Computed values

compound & space group & method & interband ε2 (0.5 eV) & interband ε2 (0.75 eV) & interband ε2 (1 eV) & interband ε2 (1.25 eV) & interband ε2 (1.5 eV) & interband ε2 (2 eV) \\
\hline
GdCuAl & P-62m & r²SCAN & 41 & 35 & 39 & 29 & 28 & 21 \\